Computed values

Q: What does r²SCAN give for Sc4Pd2Pt (R-3m, No. 166)?
A: The closest Sc–Pd contact distance is 2.79 angstrom and the closest Sc–Pt contact distance is 2.83 angstrom.